r2SCAN run on the Σ33 (225)[1-10] symmetric tilt grain boundary in fcc Cu (remark: not checked against measurements; the work of separation may be too high; may not be converged; may depend on the cell's size) finished: work of separation = 3.11 J/m2
RPBE run on Mo/Mo via interface, bcc (110) on both sides, with 12.5 Cl atoms/nm² at the interface, sequence from the lowest layer up, close-packed atomic rows parallel to each other (remark: the same calculation in r2SCAN missed its lab check; an idealized interface; a small or negative work is unsure) finished: work of separation along the weakest cleavage plane = -0.04 J/m2
r2SCAN run on Σ7 (321)[-111] symmetric tilt grain boundary in bcc W (remark: not checked against measurements) finished: work of separation = 5.10 J/m2
r2SCAN run on Σ37 (750)[001] symmetric tilt grain boundary in fcc Rh (remark: not checked against measurements) finished: work of separation = 3.96 J/m2